Simulation summary

Q: What does optB88-vdW give for V5Si (Cmmm)?
A: The density of states within about 0.2 eV of the Fermi level is 0.983 states/eV per atom.

Task: estimate the PBEsol result for Pt at the Nb position in A15 Nb₃Si (Pm-3n) (1 of 24 replaced).
Answer: density of states within about 0.4 eV of the Fermi level 0.864 states/eV per atom

Q: What does N12 give for trigonal Ru₂Co₃Ni₅ (P3m1)?
A: The density of states within about 0.4 eV of the Fermi level is 1.367 states/eV per atom, the spin polarisation near the Fermi level is -38.37 % and the largest spin moment on one atom is 1.643 μB.

Q: What does HSE06 give for W at the Ta position in tetragonal TaMo₂CrN₂ (P4mm) (1 of 4 replaced) (remark: doubtful)?
A: The largest spin moment on one atom is 2.521 μB.